Simulation summary

With rev-vdW-DF2, we obtain for an ordered monolayer of the carboxylic acid C7HF5O2 (R-COOH → RCOO* + ½ H2, R = pentafluorophenyl) on pristine Ag(111) (grafting density 3.97 molecules/nm², 2 per simulation cell) a ⟨N_bonds⟩ (molecule–surface) of 3 per molecule and a mean bonding distance between oxygen in the molecule and silver in the surface of 2.36 Å.